Computed values

r2SCAN+rVV10 run on AcN₄VZn₂ (space group No. 121), neutral Vac_N center, 32-atom supercell, elemental reference states finished: formation enthalpy = 2.70 eV
r2SCAN+SOC run on LiCuIn2S4 (space group I-4), neutral Li vacancy, 40-atom cell, from the pure elements (remark: doubtful: it includes the strain energy of another functional's geometry) finished: formation enthalpy = 3.16 eV
r2SCAN+rVV10 run on Hg₄Mg₂Se₃Te₃ (space group No. 1), neutral V_Mg center (next to 3 Se and 1 Te), 36-atom supercell, elemental reference states finished: formation enthalpy = 4.01 eV
r²SCAN run on Nb4W3 (space group P1), neutral W-on-Nb antisite (site 2 of 4), 35-atom cell, W-rich finished: formation enthalpy = -0.13 eV
r²SCAN run on BC₂LaY (space group No. 107), neutral La_Y center, 25-atom supercell, elemental reference states finished: formation enthalpy = 0.11 eV
PBEsol run on CrCu₂Ni₉ (space group No. 123), neutral Ni_Cr center, 48-atom supercell, elemental reference states (remark: doubtful) finished: formation enthalpy = 0.14 eV
r2SCAN+rVV10+SOC run on Ba2MgCu3As4 (space group P-4m2), neutral Cu vacancy (5-fold site), 30-atom cell, from the pure elements (remark: doubtful: it includes the strain energy of another functional's geometry) finished: formation enthalpy = 0.62 eV
HSE06+D3(BJ) run on ordered PtSe₁.₅Te₀.₅ (space group No. 156), neutral V_Pt center (site 2 of 4), 36-atom supercell, elemental reference states (remark: doubtful: it includes the strain energy of another functional's geometry) finished: formation enthalpy = 3.11 eV